compound, space group, method, remark, E_form [eV/atom], lab value
Mg3CuO4, Pm-3m, MACE-MPA-0 (machine-learned potential), -, -2.3, -
hexagonal Ru7Co3, #187, HSE06, doubtful, 0.1, -
monoclinic Sc3MoN4, #13, r²SCAN+SOC, doubtful: it includes the strain energy of another functional's geometry, -1.8, -
monoclinic LaBi3In4O12, #6, LAK, doubtful: it includes the strain energy of another functional's geometry, -2.0, -
monoclinic Y5Ga3Ge, #8, HSE06, -, -0.8, -
monoclinic Y8IrZn2, #12, vdW-DF, doubtful: it includes the strain energy of another functional's geometry, -0.3, -
NiAs-type BaO, P63/mmc, HSE06, -, -2.5, BaO (Fm-3m): formation enthalpy -554 kJ/mol (298 K)
orthorhombic Cu4ZnCoPb2Se8, #38, r²SCAN, doubtful: it includes the strain energy of another functional's geometry, -0.4, -
monoclinic WSnS2Te2, #8, HSE06, doubtful: it includes the strain energy of another functional's geometry, -0.1, -
orthorhombic PtGeTe, #29, PET-MAD-S 1.6 (machine-learned potential), -, -0.5, -
CsPrCdSe3, Cmcm, MACE-MPA-0 (machine-learned potential), -, -1.4, -
Ba3Ag3AlCd2Ge6, F222, PET-OMAD-S (machine-learned potential), -, -0.4, -
cubic EuPd3, #221, r²SCAN, doubtful: it includes the strain energy of another functional's geometry, -0.6, -
monoclinic KOsOCl4, #12, r²SCAN+D3(BJ), -, -1.3, -
triclinic ZnGa2S2Se2, #1, PBEsol, -, -0.7, -
monoclinic Ga2SSeTe, #8, HSE06, -, -0.6, -
hexagonal Hf2CSi, #194, PET-OMat-S (machine-learned potential), -, -0.8, -
trigonal RuCoCu2Al6, #156, PBEsol, -, -0.4, -
orthorhombic Ru4Ni, #71, PET-OMat-S (machine-learned potential), -, 0.1, -
monoclinic BaSrHf2O6, #6, r²SCAN, -, -3.5, -
rhombohedral Sc4NiPt3Se14, #166, PBEsol, -, -0.9, -
cubic CaYAuGe, #216, PET-OMAD-S (machine-learned potential), -, -0.8, -
hexagonal CaMg3, #194, r²SCAN, -, 0.0, -
cubic BaSrSnBiO6, #216, AM05, doubtful: it includes the strain energy of another functional's geometry, -1.9, -
tetragonal LaCuAuGe2, #119, TM, doubtful: it includes the strain energy of another functional's geometry, -0.6, -
monoclinic PtSSe, #8, r²SCAN+D3(BJ), -, -0.5, -
LiCuIn4AsPS4, Pmn21, PBEsol+D3, doubtful: it includes the strain energy of another functional's geometry, -0.6, -
hexagonal Ti4AuAsN2, #187, r²SCAN, -, -1.3, -
rhombohedral MoRu3Ge4, #146, PBEsol, -, -0.3, -
monoclinic Hf3Ti2Se8Te2, #8, rev-vdW-DF2, doubtful: it includes the strain energy of another functional's geometry, -1.2, -
MnAl3, P42/mnm, MACE-MPA-0 (machine-learned potential), -, -0.2, "MnAl3 (phase not stated): formation enthalpy -15.3 kcal/mol, or -0.166 eV/atom (298 K)"
orthorhombic IrPdGe2, #31, LDA, doubtful: it includes the strain energy of another functional's geometry, -0.5, -